When the etch step (*Ge)3GeCl + HCl(g) → (*Ge)2GeCl2 + *GeH (HCl breaking the Ge-Ge back bond) on Ge(111) with one Cl bonded to every outermost Ge atom (cell area 1.25 nm²) is calculated with r²SCAN+rVV10, the Ge-Cl distance at the transition state (a bond that the reaction forms) is 2.33 Å, the Ge-H distance at the transition state (a bond that the reaction forms) is 1.78 Å, the Cl-H distance at the transition state (a bond that the reaction breaks) is 1.51 Å, the Ge-Ge distance at the transition state (a bond that the reaction breaks) is 3.05 Å and the lower bound on the transition state's imaginary frequency is 560 cm-1.
When the etch step (*Si)GeHF2 + HCl(g) → *SiH + GeHClF2(g) (HCl breaking the last Ge-Si back bond) on hydrogen-terminated silicon (111) with one Si-H bond per top-layer atom (in-plane cell area of 1.15 nm²) is calculated with r²SCAN+rVV10, the Ge-Cl distance at the transition state (a bond that the reaction forms) is 2.54 Å, the Si-H distance at the transition state (a bond that the reaction forms) is 1.80 Å, the Cl-H distance at the transition state (a bond that the reaction breaks) is 1.77 Å, the Ge-Si distance at the transition state (a bond that the reaction breaks) is 2.69 Å and the lower bound on the transition state's imaginary frequency is 807 cm-1.